| compound | symmetry | case | functional | remark | result |
|---|---|---|---|---|---|
| In8N3As5 | Pmm2 | - | HSE06 | - | computed E_LUMO − E_HOMO 0.117 eV |
| Ag2ZnSnS3Te | P1 | - | LDA | - | computed E_LUMO − E_HOMO 0.074 eV |
| zircon-type hafnium silicate | - | Mg on the Si site (MgSi), site fraction 1/6 | DSH | doubtful: the run may have ended in a false, metastable or unconverged electronic or spin state | computed E_LUMO − E_HOMO 0.000 eV |
| AgCd2GaS2Se2 | Pm | - | r²SCAN | - | computed E_LUMO − E_HOMO 0.000 eV |
| NaO2Br | P2_1/c | neutral Br vacancy (VBr), 32-site supercell | HSE06 | - | computed E_LUMO − E_HOMO 0.000 eV |
| BeCdGe2As4 | I-4 | Bi substituting for Cd, 1 in 5 | PBEsol+D3(BJ) | - | computed E_LUMO − E_HOMO 0.000 eV |
| sodium hexafluorogallate | R-3 | neutral native F interstitial (F_i), 30-site supercell | DD-RSH-CAM | - | computed E_LUMO − E_HOMO 9.899 eV; total magnetic moment per cell 1 Bohr magnetons; max. atomic spin moment ms 0.846 Bohr magnetons |
| Ag3PSe4 | Pmn2_1 | Fe on the Ag site (FeAg) (site 2 of 2), site fraction 1/12 | HSE06 | - | computed E_LUMO − E_HOMO 0.509 eV; total magnetic moment per cell 3 Bohr magnetons; max. atomic spin moment ms 3.032 Bohr magnetons |